Q: What does r2SCAN give for Sc2AlGe2 [Immm]?
A: The elastic constant (C11) is 187 GPa, the elastic constant (C12) is 67.1 GPa, the elastic constant (C13) is 49.3 GPa, the elastic constant (C22) is 150 GPa, the elastic constant (C23) is 47.3 GPa and the elastic constant (C33) is 192 GPa.

Q: What does r2SCAN give for Nb2Co5Ir [Amm2]?
A: The elastic constant (C44) is 95.1 GPa, the elastic constant (C55) is 89.7 GPa and the elastic constant (C66) is 91.5 GPa.

Task: estimate the r2SCAN+rVV10 result for triclinic C18H20N2NiO4 [P-1].
Answer: elastic constant (C44) 5.0 GPa, elastic constant (C55) 7.4 GPa, elastic constant (C66) 8.5 GPa, elastic constant (C14) -0.9 GPa, elastic constant (C15) 2.0 GPa and elastic constant (C16) 7.2 GPa

Q: What does r2SCAN give for AuAsF6 [C2/c] (remark: elastically unstable)?
A: The elastic constant (C44) is 2.4 GPa, the elastic constant (C55) is 5.0 GPa, the elastic constant (C66) is -0.5 GPa, the elastic constant (C15) is -1.6 GPa, the elastic constant (C25) is -1.6 GPa and the elastic constant (C35) is -5.3 GPa.